Simulation summary

1. aqueous-phase [Ag(C6H4N3)(H2O)], linear, singlet, ligand bound by 1 ring N; ligand, in any protonation state: benzotriazole: ωB97M-V/SMD//B3LYP-D4 with no outer waters Wiberg bond index (WBI) for Ag–N(ligand ring) 0.34, Wiberg bond order between Ag and coordinated water 0.18
2. Ag(C3H4N2)(H2O)3⁺ (aq), roughly tetrahedral, singlet, ligand bound by 1 ring N, protonated at ring N; ligand, in any protonation state: pyrazole: ωB97M-V/SMD//B3LYP-D4 with no outer waters Wiberg bond index (WBI) for Ag–N(ligand ring) 0.25, Wiberg bond order between Ag and coordinated water 0.08
3. aqueous-phase [Ag(C3H4N2)(OH)], linear, singlet, ligand bound by 1 ring N, protonated at ring N; ligand, in any protonation state: pyrazole: ωB97M-V/SMD//B3LYP-D4 with no outer waters Wiberg bond index (WBI) for Ag–N(ligand ring) 0.28, Wiberg index W_Ag–OH 0.32